Simulation summary

[PBEsol on rescaled r²SCAN geometries] cubic Cu (space group Fm-3m, cubic), (111) cleavage with Ca replacing Cu atoms at the fracture plane, Γ_Ca = 4.52 nm⁻² (1 per 4 primitive 2D cells), cell charge q = 0, cleaved between atomic planes spaced by 2.06 Å (remark: not checked against measurements): W_sep(with Ca) − W_sep(pure) per Ca atom for rigid cleavage = -0.86 eV, ideal cleavage strength (rigid separation, estimated at the opening where the r2SCAN stress peaks) = 18.3 GPa, relative change in cohesive strength vs. the pure crystal (estimated at the r2SCAN peak-stress separation) = -23.0 %